Simulation summary

r2SCAN run on Li2PdTe (Fm-3m) finished: net spin moment = 0.00 μ_B/atom
r2SCAN run on K5BiMoO4 (P-1) finished: atomic volume = 26.4 Å³/atom
r2SCAN run on GaVO4 (I41md) finished: mass per unit volume = 5.20 g/cm3, signed distance to the hull of all other phases (positive above) = 105 meV atom⁻¹, atomisation energy per atom = 5.37 eV atom⁻¹
r2SCAN run on CuSiBO4 (I-4) finished: atomic volume = 10.0 Å³/atom
r2SCAN run on CaAuAl (Pnma) finished: α_sol (flat surface) = 37 %, LSPR quality factor −ε′/ε″ (λ = 300 nm) = 0.31, 300 nm reflectivity = 39 %, luminous transmittance in daylight (10 nm film) = 31 %
r2SCAN run on cubic YSn3 finished: atomic volume = 25.9 Å³/atom
r2SCAN+rVV10 run on Tl2IF (R-3m) finished: calculated minimum vertical gap between the valence and conduction bands = 2.32 eV
r2SCAN+rVV10 run on Ba2SeCl2 (P-3m1) finished: mass per unit volume = 4.18 g/cm3, signed distance to the hull of all other phases (positive above) = 36 meV atom⁻¹, atomisation energy per atom = 4.70 eV atom⁻¹
r2SCAN+rVV10 run on CsTh2S6 (Immm) finished: mass per unit volume = 5.37 g/cm3, signed distance to the hull of all other phases (positive above) = 40 meV atom⁻¹, atomisation energy per atom = 5.37 eV atom⁻¹, electronic DOS g(EF) = 0.09 per eV per atom
anisotropic Eliashberg theory in PBEsol run on La6InGa (P4/mmm) finished: superconducting critical temperature Tc (anisotropic Migdal–Eliashberg) = 11.1 K
AMSET (r2SCAN's bands fitted to HSE06's, with spin-orbit coupling) run on BeICl (Cmmm), temperature: 300, bands: hse06, carriers: holes, doping: 19 finished: AMSET-calculated hole mobility μh at 300 K = 23 cm²/Vs, AMSET hole mobility along the second-best axis at 300 K = 19 cm²/Vs, POP share of the total hole scattering rate at 300 K (pure crystal) = 60 %, hole POP scattering rate at 300 K (undoped crystal) = 32.7 per ps, AMSET carrier mobility at a p-type doping level of 10¹⁹ cm⁻³ and T = 300 K = 8 cm²/Vs, AMSET electrical conductivity at 300 K for a hole concentration of 10¹⁹ cm⁻³ = 12 S/cm
r2SCAN run on Sc2Cr3O12 (Ia-3d) finished: mass per unit volume = 2.88 g/cm3, signed distance to the hull of all other phases (positive above) = 39 meV atom⁻¹, atomisation energy per atom = 5.47 eV atom⁻¹
HSE06 run on NbOBr3 (C2) finished: calculated minimum vertical gap between the valence and conduction bands = 3.06 eV
r2SCAN+rVV10 run on LiLa3Bi5 (P63/mcm) finished: mass per unit volume = 9.07 g/cm3, atomisation energy per atom = 3.90 eV atom⁻¹, electronic DOS g(EF) = 0.59 per eV per atom
r2SCAN run on CsKTa2S6 (P1) finished: mass per unit volume = 4.11 g/cm3, signed distance to the hull of all other phases (positive above) = 7 meV atom⁻¹, atomisation energy per atom = 4.86 eV atom⁻¹
r2SCAN run on PdSb6 (R-3), no spin finished: mass per unit volume = 7.47 g/cm3, atomisation energy per atom = 2.82 eV atom⁻¹, electronic DOS g(EF) = 0.47 per eV per atom